Calculated properties

Compound & Space group & Case & Method & Remark & Result \\
\hline
orthorhombic BNa$_2$O$_3$Rb & No. 59 & - & PBEsol & doubtful: it includes the strain energy of another functional's geometry & enthalpy of formation -1.99 eV atom⁻¹ \\
L12 PdPt$_3$ & - & (111) slab, d$_{slab}$ = 4.6 Å & PBE & - & WF 5.50 eV \\